{"compound": "LiPtTiTl", "space_group": "F-43m, No. 216", "method": "MS-B86bl", "E_form [eV/atom]": -0.51}
{"compound": "CHf2N3Ti2", "space_group": "Cmmm, No. 65", "method": "r2SCAN", "E_form [eV/atom]": -1.71}
{"compound": "CaO6Pb2Sr", "space_group": "Pmc2_1, No. 26", "method": "SevenNet-0 (machine-learned potential)", "E_form [eV/atom]": -1.78}
{"compound": "HfSeH2", "space_group": "R3m", "method": "mBEEF", "E_form [eV/atom]": -0.73}